Computed values

isolated neutral He–As diatomic system, lowest state found, positive when the dipole vector (− to +) points toward As | scalar-relativistic r²SCAN | dipole at 1.3 Å internuclear separation -1.27 D | dipole at 1.4 Å internuclear separation -1.15 D | dipole at 1.5 Å internuclear separation -1.03 D | dipole at 1.6 Å internuclear separation -0.91 D | dipole at 1.8 Å internuclear separation -1.41 D | dipole at 2 Å internuclear separation -0.98 D
gaseous SrS, name: strontium monosulfide | ωB97M-V without VV10//ωB97X-D3(BJ) | magnitude of the dipole moment 11.76 D
gaseous SiClI2, name: chlorodiiodosilyl radical | ωB97M-V without VV10//ωB97X-D3(BJ) | magnitude of the dipole moment 0.48 D
gaseous [ZrPh4]2 | PBE0-D3(BJ) | magnitude of the dipole moment 2.78 D | ε_HOMO -6.61 eV | computed H-L gap 4.30 eV | zero-point vibrational energy 1894.8 kJ/mol | standard entropy S° at 298 K 1110 J/(mol K) | strongest IR band position (harmonic) 3204 cm⁻¹
gaseous Mo(NH2O)(OH)Br2 | ωB97X-D3(BJ) | permanent electric dipole moment (μ) 5.10 D
isolated neutral As–I diatomic system, lowest state found, positive when the dipole vector (− to +) points toward I | scalar-relativistic r²SCAN | dipole at 1.3 Å internuclear separation 1.45 D | dipole at 1.4 Å internuclear separation 1.56 D | dipole at 1.5 Å internuclear separation 1.64 D | dipole at 1.6 Å internuclear separation 1.68 D | dipole at 1.8 Å internuclear separation 1.55 D | dipole at 2 Å internuclear separation 1.15 D
gaseous WF6(PH3) | PBE0-D3(BJ) | magnitude of the dipole moment 0.58 D | ε_HOMO -7.92 eV | computed H-L gap 3.41 eV | zero-point vibrational energy 102.6 kJ/mol | standard entropy S° at 298 K 484 J/(mol K) | strongest IR band position (harmonic) 714 cm⁻¹
gaseous InF3(NH3) | PBE0-D3(BJ) | magnitude of the dipole moment 6.13 D | ε_HOMO -10.08 eV | computed H-L gap 8.17 eV | zero-point vibrational energy 115.0 kJ/mol | standard entropy S° at 298 K 372 J/(mol K) | strongest IR band position (harmonic) 616 cm⁻¹
gaseous MoO(OSiH3)F3 | ωB97X-D3(BJ) | permanent electric dipole moment (μ) 2.97 D
gaseous Cr(iPr-amd)3, iPr-amd: N,N'-diisopropylacetamidinato | PBE0-D3(BJ) | magnitude of the dipole moment 0.10 D | ε_HOMO -5.20 eV | computed H-L gap 4.96 eV | zero-point vibrational energy 1932.8 kJ/mol | standard entropy S° at 298 K 960 J/(mol K) | strongest IR band position (harmonic) 1596 cm⁻¹
gaseous Ga(CF3)3, name: tris(trifluoromethyl)gallium | ωB97M-V without VV10//ωB97X-D3(BJ) | magnitude of the dipole moment 0.05 D
an isolated pair of neutral Zn and Mo atoms, lowest electronic state found, positive if the Mo end is positive | scalar-relativistic r²SCAN | dipole at 0.3 Å internuclear separation -0.98 D | dipole at 0.35 Å internuclear separation 2.66 D | dipole at 0.4 Å internuclear separation 4.92 D | dipole at 0.45 Å internuclear separation 4.47 D | dipole at 0.5 Å internuclear separation 3.63 D | dipole at 0.6 Å internuclear separation 3.51 D
gaseous InCl2(OEt) | PBE0-D3(BJ) | magnitude of the dipole moment 1.85 D | ε_HOMO -8.25 eV | computed H-L gap 5.77 eV | zero-point vibrational energy 189.0 kJ/mol | standard entropy S° at 298 K 411 J/(mol K) | strongest IR band position (harmonic) 1120 cm⁻¹
gaseous Ti(SiF2I)I3 | ωB97X-D3(BJ) | permanent electric dipole moment (μ) 1.06 D
gaseous WCl5(SMe), name: pentachloro(methanethiolato)tungsten | ωB97M-V without VV10//ωB97X-D3(BJ) | magnitude of the dipole moment 3.24 D
gaseous Zr(NMe2)3(dmp), dmp: 3-dimethylaminopropyl | PBE0-D3(BJ) | magnitude of the dipole moment 3.16 D | ε_HOMO -5.18 eV | computed H-L gap 4.84 eV | zero-point vibrational energy 1078.2 kJ/mol | standard entropy S° at 298 K 668 J/(mol K) | strongest IR band position (harmonic) 2946 cm⁻¹
gaseous Ni(dmap)2, dmap: 1-dimethylamino-2-propoxo | PBE0-D3(BJ) (remark: a ground state's spin is unsure) | magnitude of the dipole moment 0.37 D | ε_HOMO -5.26 eV | computed H-L gap 5.01 eV | zero-point vibrational energy 911.9 kJ/mol | standard entropy S° at 298 K 546 J/(mol K) | strongest IR band position (harmonic) 3019 cm⁻¹
isolated neutral Ga–Br diatomic system, lowest state found, positive when the dipole vector (− to +) points toward Br | scalar-relativistic r²SCAN | dipole at 0.6 Å internuclear separation 1.84 D | dipole at 0.7 Å internuclear separation 1.11 D | dipole at 0.8 Å internuclear separation 1.55 D | dipole at 0.9 Å internuclear separation 2.09 D | dipole at 1 Å internuclear separation 2.47 D | dipole at 1.1 Å internuclear separation 2.71 D
gaseous [WH5]2 | PBE0-D3(BJ) | magnitude of the dipole moment 0.61 D | ε_HOMO -7.54 eV | computed H-L gap 4.62 eV | zero-point vibrational energy 201.3 kJ/mol | standard entropy S° at 298 K 336 J/(mol K) | strongest IR band position (harmonic) 2028 cm⁻¹
gaseous ZrOI, name: iodooxozirconium | ωB97M-V without VV10//ωB97X-D3(BJ) | magnitude of the dipole moment 5.54 D
gaseous MoO(OSi(OH)(OSiH3)2)F3 | ωB97X-D3(BJ) | permanent electric dipole moment (μ) 3.17 D
isolated neutral Ca–Zr diatomic system, lowest state found, positive when the dipole vector (− to +) points toward Zr | scalar-relativistic r²SCAN | dipole at 2 Å internuclear separation -2.99 D | dipole at 2.2 Å internuclear separation -1.71 D | dipole at 2.4 Å internuclear separation -0.20 D | dipole at 2.6 Å internuclear separation 0.58 D
isolated neutral B–I diatomic system, lowest state found, positive when the dipole vector (− to +) points toward I | scalar-relativistic r²SCAN | dipole at 0.5 Å internuclear separation 3.26 D | dipole at 0.6 Å internuclear separation 1.83 D | dipole at 0.7 Å internuclear separation -2.33 D | dipole at 0.8 Å internuclear separation -1.76 D | dipole at 0.9 Å internuclear separation 0.14 D | dipole at 1 Å internuclear separation 0.55 D
isolated neutral P–Cs diatomic system, lowest state found, positive when the dipole vector (− to +) points toward Cs | scalar-relativistic r²SCAN | dipole at 0.6 Å internuclear separation 1.85 D | dipole at 0.7 Å internuclear separation 2.31 D | dipole at 0.8 Å internuclear separation 3.68 D | dipole at 0.9 Å internuclear separation 4.08 D | dipole at 1 Å internuclear separation 3.67 D | dipole at 1.1 Å internuclear separation 2.11 D
gaseous As(SiH3)3, name: tris(silyl)arsine | ωB97M-V without VV10//ωB97X-D3(BJ) | magnitude of the dipole moment 0.11 D
gaseous B(OH)3 | PBE0-D3(BJ) | magnitude of the dipole moment 0.00 D | ε_HOMO -9.40 eV | computed H-L gap 9.02 eV | zero-point vibrational energy 129.8 kJ/mol | standard entropy S° at 298 K 270 J/(mol K) | strongest IR band position (harmonic) 1475 cm⁻¹
gaseous PF2 | PBE0-D3(BJ) | magnitude of the dipole moment 0.95 D | ε_HOMO -6.46 eV | computed H-L gap 3.99 eV | zero-point vibrational energy 12.4 kJ/mol | standard entropy S° at 298 K 263 J/(mol K) | strongest IR band position (harmonic) 846 cm⁻¹
gaseous BiMe2Br | PBE0-D3(BJ) | magnitude of the dipole moment 3.48 D | ε_HOMO -7.05 eV | computed H-L gap 5.49 eV | zero-point vibrational energy 189.9 kJ/mol | standard entropy S° at 298 K 383 J/(mol K) | strongest IR band position (harmonic) 484 cm⁻¹
gaseous InH3(CO), name: carbonyltrihydridoindium | ωB97M-V without VV10//ωB97X-D3(BJ) | magnitude of the dipole moment 1.57 D
gaseous MnI(CO)5 | PBE0-D3(BJ) | magnitude of the dipole moment 2.76 D | ε_HOMO -6.99 eV | computed H-L gap 4.75 eV | zero-point vibrational energy 117.5 kJ/mol | standard entropy S° at 298 K 476 J/(mol K) | strongest IR band position (harmonic) 2151 cm⁻¹
gaseous Fe(C2Me2)(CO)4, C2Me2: 2-butyne | PBE0-D3(BJ) | magnitude of the dipole moment 2.67 D | ε_HOMO -6.67 eV | computed H-L gap 5.91 eV | zero-point vibrational energy 317.8 kJ/mol | standard entropy S° at 298 K 507 J/(mol K) | strongest IR band position (harmonic) 2114 cm⁻¹
gaseous MoH2(CH2CHCH2)Cp(CO) | ωB97X-D3(BJ) | permanent electric dipole moment (μ) 3.31 D